monoclinic SrCuFeO3 in P2/m, No. 10 | rigid-ion Morse (force field) (remark: doubtful: it relaxed to a cell whose proportions differ from the given one's by over 8%) | lowest optical phonon at the zone centre (negative if imaginary): -211.0 cm⁻¹
trigonal magnesium tin nitride in P3m1, No. 156, P = 16 GPa | GGA-PBEsol | lowest optical phonon at the zone centre (negative if imaginary): 114.4 cm⁻¹
Sn3SeTe2 in P-3m1, -1.2% biaxial strain in the (0001) plane | PET-OMAD-S (machine-learned potential) | lowest optical phonon at the zone centre (negative if imaginary): 29.72 cm⁻¹
trigonal ordered Hf0.5Zr0.5S2 in P-3m1, No. 164, P = 2 GPa | PBE+D3(BJ) | lowest optical phonon at the zone centre (negative if imaginary): 37.38 cm⁻¹
GaSb in Pa-3 | GGA-PBEsol | lowest optical phonon at the zone centre (negative if imaginary): 43.45 cm⁻¹
tetragonal LiLaIn6 in P4/mmm, No. 123 | GGA-PBEsol | lowest optical phonon at the zone centre (negative if imaginary): 53.80 cm⁻¹
tetragonal CoNi3Al8 in P4/mmm, No. 123 | SevenNet-l3i5 (machine-learned potential) | lowest optical phonon at the zone centre (negative if imaginary): 68.87 cm⁻¹
LiMgN in Pnma, -1.5% biaxial strain in the (100) plane | GGA-PBEsol | lowest optical phonon at the zone centre (negative if imaginary): 168.4 cm⁻¹ | mean electronic relative permittivity: 5.032
In2PAs in P-4m2, +1% biaxial strain in the (110) plane | GGA-PBE | lowest optical phonon at the zone centre (negative if imaginary): 56.69 cm⁻¹
tetragonal Sr5Zn4Al in P4/mmm, No. 123 | SevenNet-l3i5 (machine-learned potential) | lowest optical phonon at the zone centre (negative if imaginary): 33.10 cm⁻¹
rhombohedral InGaO3 in R-3, No. 148, (0001) biaxial strain, ε = +1% | GGA-PBE | lowest optical phonon at the zone centre (negative if imaginary): 122.8 cm⁻¹
cubic InAlC in F-43m, No. 216 | r2SCAN+SOC | lowest optical phonon at the zone centre (negative if imaginary): -120.0 cm⁻¹
Ge3Si5 in Amm2, +2% biaxial strain in the (100) plane | WC | lowest optical phonon at the zone centre (negative if imaginary): 76.96 cm⁻¹
orthorhombic CdCoF4 in Cmmm, No. 65 | PET-OMat-S (machine-learned potential) | lowest optical phonon at the zone centre (negative if imaginary): 36.55 cm⁻¹
orthorhombic ordered Mg0.5Zn0.5F2 in Cmmm, No. 65 | SevenNet-l3i5 (machine-learned potential) | lowest optical phonon at the zone centre (negative if imaginary): 75.32 cm⁻¹
hexagonal ThGa2 in P6/mmm, No. 191, (0001) biaxial strain, ε = -0.75% | PET-OMat-S (machine-learned potential) | lowest optical phonon at the zone centre (negative if imaginary): 64.57 cm⁻¹